Mn3AlAs3 [I-4m2] | r2SCAN+rVV10 | calculated density 5.30 g/cc | decomposition energy (negative if stable) 111 meV/atom | cohesive energy per atom 3.69 eV per atom | DOS at the Fermi level 0.32 per eV per atom